DFT results

r2SCAN predicts that cubic Sc₂PdZn (Fm3̄m) has an optical dielectric constant (real part, 633 nm) of -3.1 and an imaginary permittivity ε″ at 633 nm of 6.4.